Simulation summary

YNbO3 (Pca21); DFT (r2SCAN); mean atomic volume 12.8 A^3/atom
gold gallium silicide Au2GaSi2 (P6_3/mmc); DFT (r2SCAN); mean atomic volume 18.1 A^3/atom